DFT results

- RbCuTe [P-6m2]: GGA-PBEsol (remark: doubtful) static dielectric constant ε$_0$ 10.9
- Ca$_2$CdO$_6$S [R$\bar{3}$]: r²SCAN static dielectric constant ε$_0$ 16.3
- Cu$_2$I$_4$Zn [P$\bar{4}$2m]: r²SCAN static dielectric constant ε$_0$ 6.8
- AsMg$_4$P$_2$Rb [P4/mmm]: GGA-PBEsol static dielectric constant ε$_0$ 15.7
- orthorhombic BeN$_2$Si [Pna2$_1$], external pressure of 5 GPa: r²SCAN static dielectric constant ε$_0$ 8.3
- CdMgSSe [Pmm2]: SG4 static dielectric constant ε$_0$ 8.4
- C$_4$HfSiZr$_2$ [P3m1], (11$\bar{2}$0) in-plane biaxial strain of -0.75%: r²SCAN (remark: doubtful) static dielectric constant ε$_0$ 18.9
- AuCsF$_6$ [R$\bar{3}$]: GGA-PBEsol static dielectric constant ε$_0$ 5.2
- Rb2La2SSe3 [P3m1]: GGA-PBEsol static dielectric constant ε$_0$ 12.5
- As$_4$BeCaSi$_2$ [I$\bar{4}$]: GGA-PBEsol (remark: doubtful) static dielectric constant ε$_0$ 14.9
- ordered InTa$_{0.5}$Nb$_{0.5}$O$_4$ [P2], (010) in-plane biaxial strain of +0.75%: r²SCAN static dielectric constant ε$_0$ 18.8
- BiLaO$_2$Se [P2$_1$/m], uniaxially strained by +1.5% along [001]: r²SCAN static dielectric constant ε$_0$ 30.2
- B$_2$O$_4$SSeY$_2$ [Cm]: GGA-PBEsol static dielectric constant ε$_0$ 10.2
- Cl$_5$K$_2$P [I4mm]: r²SCAN+D3(BJ) static dielectric constant ε$_0$ 9.5
- pyrochlore O$_7$Sc$_2$Si$_2$: GGA-PBEsol static dielectric constant ε$_0$ 23.7
- K$_2$Mg$_3$P$_4$Si [C222]: GGA-PBEsol static dielectric constant ε$_0$ 13.9
- MgCdO2 [R3m], at 8 GPa: r²SCAN+D3(BJ) (remark: doubtful) static dielectric constant ε$_0$ 7.0
- N$_2$OZr$_2$ [I4/mmm]: r²SCAN static dielectric constant ε$_0$ 14.1
- InAl4Sb4P [Cm]: r²SCAN (remark: doubtful) static dielectric constant ε$_0$ 12.4
- CuGeInS$_4$ [I$\bar{4}$], +3% biaxial strain in (100), no Poisson relaxation: r²SCAN static dielectric constant ε$_0$ 9.7
- columbite O$_2$Ti, -1.5% biaxial strain in (001), no Poisson relaxation: GGA-PBEsol static dielectric constant ε$_0$ 57.0; vs measured: unstrained O2Ti (tetragonal): static permittivity = 100 (at 1 MHz)
- ordered In$_{0.4}$Al$_{0.6}$As$_{0.6}$P$_{0.4}$ [Imm2]: r²SCAN static dielectric constant ε$_0$ 11.3
- BrCd$_2$ClF$_4$K$_2$ [I4mm]: GGA-PBEsol static dielectric constant ε$_0$ 5.7
- Mg2CdZnTe4 [Cm]: GGA-PBEsol static dielectric constant ε$_0$ 9.6
- Ca$_2$SSe$_2$Sr [Immm]: GGA-PBEsol static dielectric constant ε$_0$ 12.1
- AcBrS [P4/nmm], uniaxially strained by +1.2% along [001]: GGA-PBEsol static dielectric constant ε$_0$ 12.5
- GaPSSe$_3$ [P1], (001) in-plane biaxial strain of +1%: GGA-PBEsol static dielectric constant ε$_0$ 10.5
- Bi$_3$O$_2$S$_4$Y [Cm]: GGA-PBEsol static dielectric constant ε$_0$ 98.7
- ordered Mg$_{0.5}$Zn$_{0.5}$S [Pna2$_1$], (001) in-plane biaxial strain of -0.5%: r²SCAN static dielectric constant ε$_0$ 7.3
- AlCd$_2$LiS$_4$ [I$\bar{4}$2m]: r²SCAN static dielectric constant ε$_0$ 7.9
- BrClH$_2$O$_2$Pb$_2$ [P3m1]: r²SCAN static dielectric constant ε$_0$ 17.9
- ZnGa2Se3Te [P1]: r²SCAN static dielectric constant ε$_0$ 10.4